Simulation summary

DFT (r2SCAN) gives monoclinic H₈NaNi₄ [C2/m] a volume of 9 Å³/atom.

DFT (r2SCAN) predicts that monoclinic O₈Sb₃Ta [Pc] has a shear modulus of 70 GPa and a Young's modulus of 167 GPa.

DFT (r2SCAN) predicts that the hexagonal ErInO₃(112̄0) surface (remark: 4f levels left out) has an ionization potential of 6.0 eV.

DFT (r2SCAN) predicts that the orthorhombic Ca₂SrZn₂(010) surface [Cmmm] has a surface energy of 0.4 J/m2.

AMSET without the carriers' screening of phonons (r2SCAN's bands fitted to HSE06's, with spin-orbit coupling) predicts that ilmenite-type TiSnO3 [R-3] has a share of polar phonons in the pure crystal's scattering of holes at 900 K of 95 %, a ratio of the best axis's peak power factor with holes at 900 K by AMSET to the worst axis's at that doping of 2.4, a peak power factor with holes at 900 K by AMSET along the best axis of 3.8 μW/(cm K²), a conductivity with 10¹⁹ holes per cm³ at 900 K by AMSET of 20 S/cm and a mobility with 10¹⁹ holes per cm³ at 900 K by AMSET of 12 cm²/(V s).

DFT (r2SCAN) gives Sr2IrGa [Amm2] a bulk modulus of 41 GPa.

Boltzmann equation in r2SCAN, with Sc's mass set to 88.9 gives half-Heusler PtSbSc [F4̄3m] (temperature: 300, mass of: Sc, mass: 88.9) a mean lattice thermal conductivity at 300 K by the Boltzmann equation in r2SCAN, with one element's mass changed of 12.46 W/(m K), a lattice thermal conductivity in its best direction at 300 K by the Boltzmann equation in r2SCAN, with one element's mass changed of 12.46 W/(m K), a lattice thermal conductivity in its worst direction at 300 K by the Boltzmann equation in r2SCAN, with one element's mass changed of 12.46 W/(m K), a ratio of the best direction's lattice thermal conductivity to the worst's at 300 K by the Boltzmann equation in r2SCAN, with one element's mass changed of 1.00, a mean lattice thermal conductivity with one isotope of each element at 300 K by the Boltzmann equation in r2SCAN, with one element's mass changed of 12.58 W/(m K) and a mean width of the phonons, as a share of their frequency, at 300 K by the Boltzmann equation in r2SCAN, with one element's mass changed of 0.41 %.

r2SCAN+rVV10 gives tetragonal Ba₂ClInO₃ [P4/nmm] a bulk modulus of 78 GPa.

DFT (r2SCAN) gives the monoclinic Ga₂LaMg₃(001) surface [C2/m] a surface energy of 1.0 J/m2.

DFT (r2SCAN) predicts that Ca3MgH2 [Cmcm] has a plasma energy in r2SCAN of 2.86 eV, a resistivity at 300 K of a square wire 8 nm wide in r2SCAN of 28.5 μΩ cm, a phonon-limited resistivity at 77 K by Ziman's formula in r2SCAN of 4.78 μΩ cm, a Drude lifetime of the electrons at 300 K in r2SCAN of 20.5 fs, a rise of the phonon-limited resistivity with temperature at 300 K of 0.383 % per K and a ratio of the highest to the lowest resistivity by direction in r2SCAN of 2.90.

HSE06+D3 gives rhombohedral S₃Sb₄Se₃ [R3m] a magnetic moment of 0.0 μB/atom.

DFT (r2SCAN) predicts that ilmenite-type ZnGeO3 [R-3] has a highest vibration at Γ, without the longitudinal shift of 708 cm⁻¹ and a strength per volume of all the infrared lines between 770 and 1250 cm⁻¹ of 0.00 km/mol per Å³.

r2SCAN+rVV10 predicts that Cd2AuGaSe4 [Cm] has a formation energy of -0.5 eV/atom.

r2SCAN+rVV10 predicts that the (131) surface of ThSn2 [Cmcm] has a work function of 3.9 eV.

DFT (r2SCAN) predicts that ScAsO3 [Pnma] (temperature: 300) has a lattice thermal conductivity in its best direction at 300 K by the Boltzmann equation in r2SCAN of 7.55 W/(m K), a mean lattice thermal conductivity with one isotope of each element at 300 K by the Boltzmann equation in r2SCAN of 6.63 W/(m K), a share of the heat-carrying phonons' scattering that is by four-phonon collisions at 300 K by the Boltzmann equation in r2SCAN of 3.2 %, a free path beyond which half of the heat is carried at 300 K by the Boltzmann equation in r2SCAN of 29.1 nm, a lattice thermal conductivity along a at 300 K by the Boltzmann equation in r2SCAN of 6.29 W/(m K) and a lattice thermal conductivity along b at 300 K by the Boltzmann equation in r2SCAN of 7.55 W/(m K).

a thermal average over PBEsol's bands (fitted to HSE06's) gives monoclinic Ca₂Ge₃O₈ [C2/m] an electrons' conductivity mass on HSE06's bands of 0.394 mₑ.

r2SCAN+U predicts that tetragonal NiO₆TiW [P4₂nm] has a formation energy of -2.4 eV/atom.

spin-polarised G₀W₀@r2SCAN gives trigonal Mn₃Nb₆O₁₁ [P3̄m1] (start: r²SCAN) a margin from the conduction edge up to the lowest empty d level by G0W0 from r2SCAN of 0.00 eV.

r2SCAN's bands fitted to HSE06's (with spin-orbit coupling) predicts that orthorhombic GaO [Imm2] has a band gap of the bands used, in HSE06 with spin-orbit coupling of 2.82 eV.

r2SCAN, from the optical spectrum gives tetragonal CaCu₂Ga₂ [P4/nmm] a plasma energy of the free electrons of 5.98 eV.

Meep, on r2SCAN predicts that hexagonal Mn₃NbTi₃ [P6̄m2] has a wire-grid extinction ratio at 365 nm of 32.5 dB and a wire-grid transmittance at 365 nm of 66 %.

DFT (r2SCAN) predicts that the (11-20) surface of CdGa4As4S [R3m] has a surface energy of 0.7 J/m2.

DFT (r2SCAN) gives orthorhombic CrCs₂O₄ [Pnma] a bulk modulus of 25 GPa.

Eliashberg theory (on r2SCAN's linear response, with PBEsol's spin-orbit correction) predicts that rhombohedral C₂TaZr [R3̄m] has a Sommerfeld coefficient γ in r2SCAN, with any correction for spin-orbit coupling of 4.09 mJ/(mol K²), a superconducting temperature by anisotropic Eliashberg theory in r2SCAN, with any correction for spin-orbit coupling of 4.6 K, an electron-phonon coupling λ of 0.59, a superconducting temperature by isotropic Eliashberg theory in r2SCAN, with any correction for spin-orbit coupling of 4.4 K, a spread of the superconducting gap over the Fermi surface in r2SCAN, with any correction for spin-orbit coupling of 30 % and a London penetration depth without defects in r2SCAN, with any correction for spin-orbit coupling of 40 nm.

r2SCAN+rVV10 predicts that tetragonal CrO₄Ta [I4₁md] has a volume of 11 Å³/atom.

r2SCAN+rVV10 gives AgGaTe2 [I-42d] a lattice thermal conductivity in its best direction at 300 K by the Boltzmann equation in r2SCAN of 1.58 W/(m K).

Boltzmann equation in r2SCAN+U gives tetragonal O₄WZr [I4₁/amd] a share of the lattice thermal conductivity that is tunnelling between modes at 300 K by the Boltzmann equation in r2SCAN+U of 7.70 % and a mean width of the phonons, as a share of their frequency, at 300 K by the Boltzmann equation in r2SCAN+U of 2.44 %.

G₀W₀@r2SCAN gives BaNiO3-type BaSe₃Ti a lifetime of electrons at 2 eV by G0W0 of 3.6 fs, an inelastic mean free path of electrons at 2 eV by G0W0 of 0.9 nm, an inelastic mean free path of electrons at 5 eV by G0W0 of 1.4 nm, a lifetime of holes at 2 eV by G0W0 of 2.7 fs and an inelastic mean free path of holes at 2 eV by G0W0 of 0.9 nm.

DFT (r2SCAN) gives cubic AlAs₈In₇ [F4̄3m] a magnetic moment of 0.0 μB/atom.

DFT (r2SCAN) predicts that rhombohedral PrTe₂Tl [R3̄m] has a shear modulus of 19 GPa and a Young's modulus of 47 GPa.

DFT (r2SCAN) predicts that FeCo5Ga2 [R-3m] has a computed band gap of 0.0 eV.

Boltzmann equation in PET-OMat, on a structure that the potential relaxed and DFT didn't predicts that rhombohedral B₄Fe₃NdO₁₂ [R32] (temperature: 300) has a mean width of the phonons, as a share of their frequency, at 300 K by the Boltzmann equation in a learned potential of 2.21 %, a share of the lattice thermal conductivity that is tunnelling between modes at 300 K by the Boltzmann equation in a learned potential of 13.33 %, a share of the heat-carrying phonons' scattering that is by four-phonon collisions at 300 K by the Boltzmann equation in a learned potential of 9.4 % and a free path beyond which half of the heat is carried at 300 K by the Boltzmann equation in a learned potential of 9.8 nm.